First-principles data

VS3 (space group P21/m)
functional: r²SCAN+rVV10
volume: 17.8 Å³/atom

InSiTe3 (space group P-31m)
functional: vdW-DF-cx
volume: 30.4 Å³/atom

YBiOSe2 (space group P4/nmm)
functional: r²SCAN+D4
volume: 23.4 Å³/atom

TaCoSi (space group No. 62)
functional: r²SCAN
volume: 13.0 Å³/atom

AgPd2Se3 (space group No. 164)
functional: r²SCAN
volume: 20.5 Å³/atom

CePd2In6Sn (space group No. 139)
functional: r²SCAN+rVV10
volume: 23.1 Å³/atom

AgIn3As2Se2 (space group No. 115)
functional: r²SCAN
volume: 28.3 Å³/atom

Bi2InO4F (space group No. 10)
functional: r²SCAN
volume: 14.9 Å³/atom

AgCd2AlSe4 (space group No. 121)
functional: HSE
volume: 26.9 Å³/atom

Ti3Ge (space group P42/n), no spin
functional: r²SCAN
volume: 16.7 Å³/atom

CrGeO4 (space group No. 109)
functional: HSE
volume: 9.3 Å³/atom

RbUBr6 (space group R-3)
functional: r²SCAN+rVV10
volume: 34.4 Å³/atom